Computed values

At the HSE06 level, Mo₄RhV₅ (101) (space group P4/mmm) (11.9 Å film) (remark: doubtful: it includes the strain energy of another functional's geometry) shows a specific surface energy of 3.2 J/m².
According to PBEsol, CNTa₄ (space group C2/m) has a bulk elastic modulus of 281 GPa.
At the r2SCAN-L level, AlPt₃ (space group I4/mcm) shows a density of electronic states g(E) within roughly 0.4 eV on either side of the Fermi level of 0.537 states/eV per atom.
According to HSE06, Ag₂CdSSe₃Si (space group Cm) has a calculated largest E_g near the Fermi energy of 1.498 eV and a calculated gap between the highest occupied and lowest unoccupied levels of 1.498 eV.
According to PBEsol+SOC, Fe_Ti in O₉SnSr₃Ti₂ (space group P-3m1) (1 in 4) (remark: doubtful: the moment doesn't fit the electron count, so bands are partly filled on this k-mesh) has a cell spin magnetic moment of 3.432 μ_B, a max. atomic spin moment m_s of 2.785 μ_B and a maximum absolute m_orb over all atomic sites of 0.023 μ_B.
At the PBEsol level, CdS₃Se₂Zn₄ (100) (space group I-4m2) (5.9 Å film) shows a calculated energy gap of 1.6 eV.
According to PBEsol, AsCa₂MgP (space group Cmc2₁) has a volume per atom of 24 Å^3/atom.
According to HISS, Si₆V₂W (space group C222) has a density of electronic states g(E) within roughly 0.2 eV on either side of the Fermi level of 0.213 states/eV per atom.
At the HSE06 level, Br₂Cl₂Cs₂Pt (space group Pmm2) shows a calculated energy gap of 3.4 eV.
According to r²SCAN, Ta4IrRuAl6 (space group P-3m1) has a density of electronic states g(E) within roughly 0.4 eV on either side of the Fermi level of 0.561 states/eV per atom and an enthalpy of mixing ΔH_mix from the P63/mmc end members Ta₂RuAl₃ and Ta₂IrAl₃ of -0.050 meV per atom.
According to HISS, N₃WY (010) (space group Pmc2₁) (11.8 Å film) (remark: doubtful: it includes the strain energy of another functional's geometry) has a specific surface energy of 1.1 J/m².
According to AK13, Sr_Ca in CaF₆Mn (space group P312) (1 in 6) has a cell spin magnetic moment of 18 μ_B and a max. atomic spin moment m_s of 2.869 μ_B.
According to PET-OMat-S (machine-learned potential), Ir₃Ni (space group P4/mmm) has a bulk elastic modulus of 294 GPa.
At the HSE12s level, AsHRb₂Zn (space group P2₁/m) (remark: doubtful) shows a harmonic average of the effective mass of holes over crystal directions of 1.902 m₀.
According to PBEsol, As substituting for C in LaCO (space group C2/m) (1 in 8) has a substitution energy E_sub of 1.9 eV.
At the HSE06 level, a slab cut parallel to the (001) plane of Nb₁₁Ta (about 15 Å thick, with Ti for the outermost Nb) shows a work function φ of 3.3 eV.
According to LDA, γ-CMo has a density of electronic states g(E) within roughly 0.4 eV on either side of the Fermi level of 0.234 states/eV per atom.
According to PBEsol, LiO₆Si₂V (110) (space group C2/c) (12.5 Å film) has a work function φ of 4.2 eV.
At the EAM (force field) level, Al₂CoCuNi (space group P3m1) shows a volume per atom of 15 Å^3/atom.
At the HSE06 level, MgO₅Si₂ (001) (space group Cmcm) (4.8 Å film) shows a specific surface energy of 0.9 J/m².
According to PBEsol, MoSiZr (010) (space group Pnma) (7.0 Å film) has a work function φ of 3.9 eV.
According to PBEsol, Zn_Cu in Cu₄ScSn (space group F-43m) (1 in 16) has a density of electronic states g(E) within roughly 0.4 eV on either side of the Fermi level of 0.599 states/eV per atom.
According to r²SCAN, CdS (space group R3m) has a ΔE_f of -0.8 eV atom⁻¹. In the lab, CdS (P63mc) shows a formation enthalpy of -0.746 eV/atom (298 K).
At the BEEF-vdW level, an isolated sheet of NbS₄Te₂W₂ (space group Cm) (1 layer) (remark: doubtful: it includes the strain energy of another functional's geometry) shows a ΔE_f of -0.6 eV atom⁻¹.
At the vdW-DF-C09 level, neutral Vac_Ge in GeLaNi (space group P4/nmm) (24-atom cell, from the pure elements) (remark: doubtful: it includes the strain energy of another functional's geometry) shows a ΔE_f of 3.2 eV.
According to PBEsol, InHf5N4 (space group C2/m) has a volume per atom of 14 Å^3/atom.
At the WC level, Br₂Li₄O (100) (space group I4/mmm) (3.9 Å film) (remark: doubtful: it includes the strain energy of another functional's geometry) shows a specific surface energy of 0.4 J/m².
According to r²SCAN, Al₂GaLi₃O₆ (space group Cm) has a ρ of 3.250 g/cm^3, a ⟨d_NN⟩ of 1.777 Å, an a of 5.269 Å, a b of 9.124 Å, a length of lattice vector c of 5.407 Å and a lattice angle β of the conventional cell of 109.0 °.
According to PBEsol, Ru3Co (space group P63/mmc) has a density of electronic states g(E) within roughly 0.2 eV on either side of the Fermi level of 0.931 states/eV per atom.
According to LDA, neutral Vac_I in I₄K₂Te (space group I4/mmm) (28-atom cell, from the pure elements) (remark: doubtful: it includes the strain energy of another functional's geometry) has a ΔE_f of 2.2 eV.
According to HSE06, YRh2Sn (space group P63/mmc) (remark: doubtful: it includes the strain energy of another functional's geometry) has a ΔE_f of -0.9 eV atom⁻¹.
According to r2SCAN+D3(BJ), an isolated sheet of AlB₇N₄P₄ (space group Cm) (1 layer) has a density of electronic states g(E) within roughly 0.2 eV on either side of the Fermi level of 0.048 states/eV per atom.